According to revTPSS, MnZn2CoSe4 (space group P-42m) (remark: doubtful: it includes the strain energy of another functional's geometry) has an energy of mixing from MnCo3Se4 and MnZn3Se4 in the P-43m structure of 20.75 meV/atom.